Calculated properties

monoclinic hafnium(IV) oxide, H_{i}, in its lowest form at each charge
functional: DFT-r2SCAN
remark: not checked against measurements
lowest principal value of the elastic dipole (positive if it expands the crystal) (charge +1, Fermi level at the valence band top): -2.2 eV
middle principal value of the elastic dipole (positive if it expands the crystal) (charge +1, Fermi level at the valence band top): 0.4 eV
highest principal value of the elastic dipole (positive if it expands the crystal) (charge +1, Fermi level at the valence band top): 5.3 eV

4H-carborundum, H_{i}, in its lowest form at each charge
functional: DD-r2SCAN
remark: not checked against measurements
lowest principal value of the elastic dipole (positive if it expands the crystal) (charge +1, Fermi level at the valence band top): -0.2 eV
middle principal value of the elastic dipole (positive if it expands the crystal) (charge +1, Fermi level at the valence band top): 1.8 eV
highest principal value of the elastic dipole (positive if it expands the crystal) (charge +1, Fermi level at the valence band top): 7.1 eV